Li8S3O [Pm-3m] (under biaxial strain of +0.75% in the (001) plane) was studied in PBEsol, where its mean electron effective mass equals 0.46 electron masses.

A 2D slab of SnGeBi4Te8 (biaxial strain ε_∥ = +1.2%) was studied in PBEsol, where its mean electron effective mass equals 0.10 electron masses.

Within PBEsol, WMoS2Se2 [P-3m1] is found to have a mean electron effective mass of 0.67 electron masses.

SrAl2HfO6 (strontium aluminum hafnium oxide) [P-3m1] was studied in rSCAN, where its mean electron effective mass equals 1.44 electron masses.

PbAl2B2O7 [R32] was studied in PBEsol, where its mean electron effective mass equals 1.61 electron masses.

Experiment gives SiO2 (amorphous) an electron mass of 0.5 m_e (film, tunnelling effective mass, thermally grown thin oxide, Fowler-Nordheim tunnelling). Within revPBE+D3(BJ), β-tridymite SiO2 [P6_3/mmc] is found to have a mean electron effective mass of 3.76 electron masses.

WMoO6 (tungsten molybdenum oxide) [Pm] (+3% (001) biaxial strain, out-of-plane dimension fixed) was studied in revPBE (remark: doubtful), where its mean electron effective mass equals 1.25 electron masses.

SrCaTiO4 (strontium calcium titanium oxide) [I4mm] (under biaxial strain of -1% in the (001) plane) was studied in RPBE (remark: doubtful), where its mean electron effective mass equals 0.60 electron masses.

Within PBE, Li2ScBiS4 (lithium scandium bismuth sulfide) [C2/m] (remark: doubtful) is found to have a mean electron effective mass of 1.01 electron masses.

Measurements on SnO2 (P42/mnm) find an electron mass of 0.3 m_e (density-of-states). Within PBE, SnO2 (tin oxide) [C222_1] is found to have a mean electron effective mass of 0.49 electron masses.

A 2D slab of Sb2S3 (at the lattice parameters of Sb2Se3) was studied in PBE+D3(BJ), where its mean electron effective mass equals 0.17 electron masses.

LaYSc2O6 (lanthanum yttrium scandium oxide) [P4/mmm] was studied in PBE, where its mean electron effective mass equals 0.64 electron masses.

Within LDA, Tl5Cl9 (thallium chloride) [R-3c] (external pressure of 6 GPa) is found to have a mean electron effective mass of 0.30 electron masses.

Within LDA, CsRbTeI6 [F-43m] (under uniaxial strain of +1.5% in the [001] direction) is found to have a mean electron effective mass of 0.20 electron masses.

RbZn2BO3H2 [R32] (at the lattice parameters of RbZn2BO3F2) was studied in PBE (remark: doubtful: it relaxed to a cell whose proportions differ from the given one's by over 8%), where its mean electron effective mass equals 0.69 electron masses.

Within PBEsol, HfSiO4 [Fmmm] (+2.4% (100) biaxial strain, out-of-plane dimension fixed) is found to have a mean electron effective mass of 0.83 electron masses.